First-principles data

## Y3ScO6 in R-3
r²SCAN results
density: 4.80 g cm⁻³
E_hull (compound itself excluded from the hull): -5 meV per atom
cohesive energy: 7.22 eV/atom